When CH3O* → HCHO* + H* on Ru(10-11) is calculated with harmonic transition-state theory on optB88-vdW//rev-vdW-DF2 (remark: the same calculation in rev-vdW-DF2 missed its lab check on barriers), the log₁₀ of the forward rate constant kf (s⁻¹) at 200 °C is 5.4, the log₁₀ of the forward rate constant kf (s⁻¹) at 300 °C is 6.6, the log₁₀ of the forward rate constant kf (s⁻¹) at 400 °C is 7.5 and the log10(k_rev/s⁻¹) at 300 °C, per site at unit coverages is 4.1.
When the reaction SiC* → C* + Si* on Rh(211) is calculated with harmonic transition-state theory on RPBE//rev-vdW-DF2, the log₁₀ of the forward rate constant kf (s⁻¹) at 200 °C is 8.2, the log₁₀ of the forward rate constant kf (s⁻¹) at 300 °C is 9.1, the log₁₀ of the forward rate constant kf (s⁻¹) at 400 °C is 9.7 and the log10(k_rev/s⁻¹) at 300 °C, per site at unit coverages is 0.7.